Simulation summary

Q: What does HSE06 on r²SCAN geometries give for an H atom (neighbours Zn at 1.64 Å (which has 3 O), Zn at 1.68 Å (2 O), Zn at 2.14 Å (4 O); nearest O at 2.50 and 2.55 Å) at an O vacancy holding one H (charge -1; as H on metal; the missing O was bonded to 1 In and 3 Zn; nearest metals Zn at 1.5 Å, Zn at 1.8 Å, In at 2.0 Å, Zn at 2.5 Å and Zn at 3.1 Å) in a-InZnO (In:Zn = 1:3) (remark: such values missed their lab check, which had only other elements; a learned potential made the glass; it may ionize in a larger cell; metals trap two of the electrons, and in HSE06 such forms are almost never as stable as charge +1)?
A: The C_Q(²H) is 0.059 MHz and the EFG asymmetry parameter η is 0.81.

Q: What does transition-state theory on HSE06-D3(BJ)//r²SCAN+rVV10 give for the reaction O-[C3H9Si]* + WCl5 → O-WCl4* + [C3H9Si]Cl at a full inhibitor layer of (dimethylamino)trimethylsilane (bound by SiMe3(NMe2) + H* → SiC3H9* + C2H7N; 2.7 per nm²) on amorphous Al$_2$O$_3$ film surface with an areal OH density of 7.2/nm² (1.11 nm² cell, gas at 10 Pa) (remark: not checked against measurements; one patch of a glass that a learned potential made; the slab has a lower form; with estimated vibrations)?
A: The base-10 logarithm of the per-site net rate in s⁻¹ at 250 °C, assuming no competing reactions is -6.7, the base-10 logarithm of the per-site net rate in s⁻¹ at 400 °C, assuming no competing reactions is -5.6 and the base-10 logarithm of the per-site net rate in s⁻¹ at 550 °C, assuming no competing reactions is -4.9.